DFT results

RPBE on rescaled rev-vdW-DF2 geometries run on inward diffusion of H at the ferromagnetic Ni(111) surface, hydrogen coverage 2.1 nm⁻², from the most favorable site on the surface to the most favorable one at most 2.15 Å beneath it finished: overall barrier height excluding zero-point energy = 0.73 eV
rev-vdW-DF2 run on Pt in place of one Ru atom 2.1 Å below the Ru(0001) surface (remark: this method missed its lab check on pure metals) finished: formation energy of substitutional Pt on the Ru site (referenced to the elemental solids) = 0.27 eV, segregation energy relative to the equivalent site 4.2 Å below the surface (negative if this site is favored) = 0.34 eV